tetragonal TaAg<sub>8</sub> (I4/mmm) / mTASK / density of states within about 0.2 eV of the Fermi level 0.530 states/eV per atom